Computed values

Crystal  Space group  System  Theory  Remark  Substitution energy [eV]
TiPdGe  P-62m  Ag substituting for Ge (next to 6 Pd and 3 Ti), 1 in 9  PBEsol  -  2.23
Mg3ZnO4  Imm2  Cd substituting for Zn, 1 in 4  r²SCAN-L  doubtful: it includes the strain energy of another functional's geometry  1.31
V12Al3Ge  Pmmm  Zn substituting for Al (site 2 of 2), 1 in 6  r²SCAN+D3(BJ)-ATM  -  0.74
BeZn<sub>3</sub>S<sub>4</sub>  P-43m, No. 215  Ga dopant on a Zn site (GaZn), on 1 of 12 sublattice sites  LDA  doubtful: it includes the strain energy of another functional's geometry  1.88
In<sub>3</sub>Ga<sub>2</sub>AsSb<sub>4</sub>  C2, No. 5  Si dopant on a Ga site (SiGa) (site 2 of 2), on 1 of 6 sublattice sites  optPBE-vdW  doubtful  1.11
Hf2TlC  P63/mmc  B substituting for C, 1 in 8  r2SCAN  -  1.11
Ca<sub>2</sub>Sn<sub>3</sub>O<sub>8</sub>  C2/m, No. 12  Ta dopant on a Sn site (TaSn) (site 1 of 2), on 1 of 6 sublattice sites  BEEF-vdW  doubtful: it includes the strain energy of another functional's geometry  -2.70
HfZrSbAs  P6<sub>3</sub>mc, No. 186  Nb dopant on a Zr site (NbZr), on 1 of 8 sublattice sites  r2SCAN  -  1.57
orthorhombic PtSi  -  Re dopant on a Pt site (RePt), on 1 of 16 sublattice sites  r2SCAN  -  0.58
GeS<sub>2</sub>  P4<sub>2</sub>/nmc, No. 137  Br dopant on a S site (BrS), on 1 of 16 sublattice sites  LDA  -  0.80
VCo2Ga3  P4/mmm  Si substituting for Ga (13-fold site), 1 in 12  PBEsol  -  -0.46
Hf<sub>2</sub>Ge  I4/mcm, No. 140  Ca dopant on a Hf site (CaHf), on 1 of 16 sublattice sites  PBEsol  -  1.97